First-principles data

Cleavage along a (100) plane doped with Cr at Cu sites in cubic Cu (Fm-3m) (Γ_Cr = 3.92 nm⁻² (1 per 4 primitive 2D cells), cell charge q = 0, cleaved between atomic planes spaced by 1.79 Å) was studied in r2SCAN+rVV10 on r2SCAN geometries (remark: the same calculation in r2SCAN missed its lab check), where its change in relaxed cleavage energy per chromium atom (energy of segregation from the crystal to the cleaved surface, negative means embrittlement) equals -0.16 eV and its relative change in relaxed W_sep vs. the pure crystal equals -2.5 %.